Q: What does a mean-field microkinetic model on r2SCAN+rVV10//rev-vdW-DF2 (worse than guessing on published processes) give for thermal ALD of ScSi on Sc/Si-terminated ScSi(010) (axes c < a < b) from ScCp2Cl, then SiHCl3, then H2 (doses: 10 Pa for 2 s then 100 Pa for 10 s then 100 Pa for 10 s, with 5 s purges) (remark: this model missed its lab check; the model has no silicide that is richer in Si; the model has no sink for the precursor's carbon, so any that stays limits growth; some by-products' volatility is assumed; saturation is unsure, as dense layers rebuild the surface; no growth of ScSi, with solid ScCl3 favoured; that may be false, as this functional puts deposition too far uphill)?
A: The net Sc growth per cycle (100 °C) is 0.00 atoms/nm².